Simulation summary

GGA-PBE predicts that the (100) surface of Sc4AlN5 (C2/m) (18.2 Å film) has a work function of 3.21 eV.

LDA gives a two-dimensional structure of In₂Bi₂As₃Br₃ (Cm) (2-layer) (remark: doubtful) a work function of 5.28 eV.